crystal	space group	system	functional	specific surface energy [J/m2]
tetragonal BaPd2O3	I41/amd, no. 141	(103) surface plane	DFT (r2SCAN)	1.28